the reaction SiClCH3* → CH3* + SiCl* on Ni/Si-terminated NiSi(111) / rev-vdW-DF2 (remark: this method missed its lab check) / activation barrier from the adsorbed reactant: 1.06 eV
ligand dissociation Mo((CH3)3CN)Cl2* → MoCl2* + (CH3)3CN* on the (110) facet of Mo / RPBE//rev-vdW-DF2 (remark: a bond is so stretched that an adsorbate may be little more than its pieces) / activation barrier from the adsorbed reactant: 0.57 eV
dissociation of adsorbed H2O into adsorbed OH and H on the Co/Si-terminated CoSi(100) surface / RPBE//rev-vdW-DF2 / activation barrier from the adsorbed reactant: 0.93 eV / energy of the transition state relative to the gas-phase reactant: 0.63 eV
SiHCl3(a) → SiHCl2(a) + Cl(a) on the Ru(0001) facet / RPBE//rev-vdW-DF2 (remark: it probably has a faster way to split; the saddle is mainly another motion than the bond's breaking; further bonds break past the saddle; the reactant is unbound in this method, so this means little) / activation barrier from the adsorbed reactant: 0.26 eV